r2SCAN gives SrHfCu4Al2 (P-6m2) an avg. Bader vol. (Sr) of 20.2 Å³, an avg. Bader vol. (Hf) of 14.2 Å³, an avg. Bader vol. (Cu) of 20.7 Å³ and an avg. Bader vol. (Al) of 12.2 Å³.
r2SCAN+rVV10 predicts that C4H10Cl4NbS2 (P2_1) has an avg. Bader vol. (Nb) of 12.5 Å³, an avg. Bader vol. (C) of 9.7 Å³, an avg. Bader vol. (H) of 6.1 Å³, an avg. Bader vol. (S) of 21.8 Å³ and an avg. Bader vol. (Cl) of 31.8 Å³.
r2SCAN+rVV10 predicts that PtC10N2H8Br2Cl2 (P-1) has an avg. Bader vol. (N) of 11.3 Å³, an avg. Bader vol. (H) of 5.5 Å³, an avg. Bader vol. (Pt) of 20.1 Å³, an avg. Bader vol. (C) of 10.2 Å³, an avg. Bader vol. (Br) of 34.1 Å³ and an avg. Bader vol. (Cl) of 29.2 Å³.
r2SCAN gives MgSiAsP (Cc) an avg. Bader vol. (Mg) of 7.0 Å³, an avg. Bader vol. (Si) of 10.9 Å³, an avg. Bader vol. (As) of 35.8 Å³ and an avg. Bader vol. (P) of 34.6 Å³.
r2SCAN predicts that Ru19Y5P12 (P-62m) has an avg. Bader vol. (Y) of 13.9 Å³, an avg. Bader vol. (Ru) of 15.6 Å³ and an avg. Bader vol. (P) of 13.8 Å³.
r2SCAN gives Sc8Te4Se3S (R-3m) an avg. Bader vol. (Sc) of 12.0 Å³, an avg. Bader vol. (Te) of 37.0 Å³, an avg. Bader vol. (Se) of 29.7 Å³ and an avg. Bader vol. (S) of 26.4 Å³.
r2SCAN predicts that Th2U2N7 (Fd-3m) has an avg. Bader vol. (Th) of 18.3 Å³, an avg. Bader vol. (U) of 15.0 Å³ and an avg. Bader vol. (N) of 13.9 Å³.
r2SCAN predicts that In2Zn2Sr3Ge4 (P-3m1) has an avg. Bader vol. (Sr) of 20.1 Å³, an avg. Bader vol. (Zn) of 21.2 Å³, an avg. Bader vol. (In) of 24.5 Å³ and an avg. Bader vol. (Ge) of 32.0 Å³.